{"compound": "thermal ALD of NiAl on Al-terminated NiAl(100) from Ni(tmeda)Cl2, then AlH3(N(CH3)3)", "system": "doses: 10 Pa for 2 s then 100 Pa for 10 s, with 5 s purges, tmeda: tetramethylethylenediamine", "method": "a mean-field microkinetic model on optB88-vdW//rev-vdW-DF2 (worse than guessing on published processes)", "remark": "this model missed its lab check; growth from the precursor alone may be false; the precursor already loosens a ligand as it lands; the model has no sink for the precursor's carbon, so any that stays limits growth; saturation is unsure, as dense layers rebuild the surface; the cycles deposit an excess of the co-reactant's metal, off the film's composition, with solid AlN favoured; the amount may depend on the film's assumed reach; the co-reactant alone keeps depositing its own metal; not yet steady", "net Al deposition per ALD cycle at 300 °C [atoms/nm²]": 820, "net Ni deposition per ALD cycle at 300 °C [atoms/nm²]": 20}
{"compound": "adsorbate-free Cu(110) surface", "system": "ordered monolayer of the amine C10H6F17N (R-NH2 → RNH2*, R = 1H,1H,2H,2H-perfluorodecyl), 3.72 molecules per nm², 2 per cell", "method": "BEEF-vdW on rev-vdW-DF2 geometries", "remark": "not checked against measurements; a thicker slab binds a little more weakly", "ΔE_rxn per molecule (vs uncoated surface + gas, negative if favourable) [eV]": -1.48}
{"compound": "clean rutile-type GeO2(110)", "system": "etch step *OH + *OH → *O + H2O(g) (H2O forming from OH and a neighbouring OH; once the site has reacted with 2 HF), 1.07 nm² cell", "method": "transition-state theory on rev-vdW-DF2//r2SCAN+rVV10", "remark": "not checked against measurements; sensitive to the slab's thickness; the initial surface may have a lower form; the products lie above the transition state", "common logarithm of the barrier-crossing rate coefficient in s⁻¹ at 25 °C": -18.7, "common logarithm of the barrier-crossing rate coefficient in s⁻¹ at 250 °C": -4.9, "common logarithm of the barrier-crossing rate coefficient in s⁻¹ at 600 °C": 2.5}
{"compound": "V_O–NH complex near the HfO2/Si(001) interface", "system": "0.3 Å into the amorphous HfO2 from interface 1, the upper (001) face of Si against HfO2", "method": "r2SCAN", "remark": "one site in one model; one charge is only metastable; the passivant doesn't stay bonded at the defect; the same calculation in HSE06 missed its lab check", "0/-2 CTL with respect to the VBM of Si [eV]": 1.22}
{"compound": "the aqueous cleavage of the Ge-O bond of Ge(SiH3)3-OH (a cluster model of SiGe) by HF2⁻", "system": "3 further explicit waters, etchant at 1 mol/L, associative path", "method": "LC-ωPBE-D3(BJ)/SMD//B3LYP-D4", "remark": "this method missed its lab check; the change with temperature is unreliable", "base-10 logarithm of the per-bond Eyring rate in s⁻¹ at 80 °C and an etchant concentration of 1 mol L⁻¹": 4.5}
{"compound": "amorphous phase of In-Ga-Zn-O with 2:1:2 cation stoichiometry", "system": "O atom (bonded to 2 In and 1 Zn at 1.92 to 2.14 Å), defect-free, quenched sample 6", "method": "r2SCAN with semicore states", "remark": "such values missed their lab check; a learned potential made the glass", "¹⁷O NMR quadrupolar coupling parameter C_Q [MHz]": 4.50}
{"compound": "reactant complex of the gas-phase abstraction Ir(Me-amd)(CO)2 + OH → Ir(CH3NC(CH3)NCH2)(CO)2 + H2O", "system": "doublet; Me-amd: N,N'-dimethylacetamidinate", "method": "ωB97X-D3(BJ)", "ΔS(298 K, 1 bar) relative to separated reactants [J/(mol K)]": -151.0, "internuclear distance R(Ir–O) of the additional bond between the two reactant fragments [Å]": 2.12, "MBO of the extra Ir–O bond between the two reactants": 0.72, "Hirshfeld charge of the first reactant fragment [e]": 0.29, "total spin population on the atoms of the first reactant": 0.77}
{"compound": "a-InGaZnO4 obtained at a quenching rate of 270 K ps⁻¹", "system": "O atom (bonded to 3 In and 1 Zn; 2.63 Å from the defect) at an O vacancy with one H 3.0 Å away (charge -1; as H on metal; the missing O was bonded to 1 In, 1 Ga and 1 Zn; the metals nearest to the vacant site are Zn at 1.6 Å, In at 2.0 Å, Ga at 2.5 Å, Zn at 3.1 Å and Zn at 3.5 Å)", "method": "LAK on r2SCAN geometries", "remark": "such values missed their lab check; a learned potential made the glass; it may ionize in a larger cell; metals trap two of the electrons, and in HSE06 such forms are almost never as stable as charge +1; includes a lasting rearrangement of the glass", "¹⁷O NMR quadrupolar coupling parameter C_Q [MHz]": 2.15}
{"compound": "AgCl(100)", "system": "reaction Ag(PMe3)* + Cl* → Ag vacancy + AgCl(PMe3)(g) at a top Ag atom (originally bonded to 4 Cl), 1.81 nm² cell", "method": "HSE06-D3(BJ)//r2SCAN+rVV10", "remark": "not checked against measurements; the whole slab distorted, so it may not be the real surface", "E_des of the etch product [eV]": 2.41}
{"compound": "a-SiO2 (4.1 OH/nm²)", "system": "band of the symmetric N-C stretch of CH3 bonded to N (one mode per cell) at the reacting site before the step O-H* + (O)2Hf(C5H5)(NMe2)* → (O)3Hf(C5H5)* + HNMe2 (earlier: HfCp(NMe2)3 binds at O-H and loses NMe2 as HNMe2, then the grafted group loses NMe2 as HNMe2 to another O-H), 1.5 nm² cell", "method": "PBEsol", "remark": "one small patch, and a learned potential made the glass", "mean bond distance of the stretching bonds [Å]": 1.449}
{"compound": "Nb diffusion along the coincidence interface of Cu(111) with β-Si3N4(0001)", "system": "matched at 9:1 surface cells, rotated by 0°, Si3N4 strained by -0.3% and -0.3%", "method": "PBEsol", "remark": "the same calculation in r2SCAN missed its lab check; an idealized interface", "migration barrier of the Nb_Cu–V_Cu complex in the [-101] direction [eV]": 1.82, "migration barrier of the Nb_Cu–V_Cu complex in the [1-21] direction [eV]": 1.82}
{"compound": "cyclo[C(CH3)CH(Si)CHCHCH] adsorbed on Sc/Si-terminated ScSi(010) (axes c < a < b)", "method": "r2SCAN+rVV10//rev-vdW-DF2", "remark": "the same calculation in rev-vdW-DF2 missed its lab check; some starts fell apart, so it may be short-lived", "ΔE_form with CH4, SiH4 and H2 gases as the energy reference [eV]": 6.00}
{"compound": "Ru2Al3", "space_group": "#139", "system": "dissolved Ge, rich limits set by the pure elements or spontaneous vacancies, ignoring other compounds", "method": "r2SCAN", "remark": "this method missed its lab check; this route is in doubt", "Q (V_Ru mechanism, equilibrium, Ru-rich, from the most stable site) [eV]": 8.42, "activation energy for Al-vacancy-mediated diffusion at equilibrium under Ru-rich conditions, referenced to the most stable site [eV]": 2.85, "activation energy for Ru-vacancy-mediated diffusion at equilibrium under Al-rich conditions, referenced to the most stable site [eV]": 3.38, "Q (V_Al mechanism, equilibrium, Al-rich, from the most stable site) [eV]": 4.18}
{"compound": "Os2Al3", "space_group": "I4/mmm", "system": "interstitial N next to a vacancy of Al, vacancy on the 2a Al site", "method": "r2SCAN + defect scattering theory", "remark": "not checked against measurements; spin-orbit coupling would change it; only metastable, as the same atoms are lower as a pair", "orientationally averaged specific residual resistivity (dilute limit) [μΩ cm per at.%]": 79.9, "a-axis residual resistivity per atomic percent in the dilute limit [μΩ cm per at.%]": 27.6, "out-of-plane (c-axis) residual resistivity per at.%, dilute limit [μΩ cm per at.%]": 184}
{"compound": "orthorhombic YF3", "system": "Br substituting for F, on the 4c site with 3 Y + 8 F neighbours at a mean 2.63 Å", "method": "r2SCAN with HSE06 band edges", "remark": "the carriers may be the host's own; a charge may not be stable; the host's gap may be too narrow; the carriers probably lie mostly on the host's atoms", "(0/−3) level relative to the valence band maximum [eV]": 9.43, "(0/−3) level's depth below the conduction band minimum [eV]": 0.83, "(−3/−4) level relative to the valence band maximum [eV]": 9.76, "(−3/−4) level's depth below the conduction band minimum [eV]": 0.50}
{"compound": "Al(CH3)3* dissociation to Al(CH3)2* and CH3* on the Al-terminated Al3Ti(110) surface at a precoverage of 17.9 Ti nm⁻²", "system": "1.4 nm² cell", "method": "harmonic transition-state theory on r2SCAN+rVV10//rev-vdW-DF2", "remark": "the same calculation in rev-vdW-DF2 missed its lab check on clean surfaces' barriers; the surface itself rearranges; the program warned about an electronic state; an adsorbed state may be short-lived; it may split as it lands; no saddle was found on the path", "log10 of the rate constant of the forward reaction in s⁻¹ at 200 °C": 12.2, "log10 of the rate constant of the forward reaction in s⁻¹ at 300 °C": 12.4, "log10 of the rate constant of the forward reaction in s⁻¹ at 400 °C": 12.5}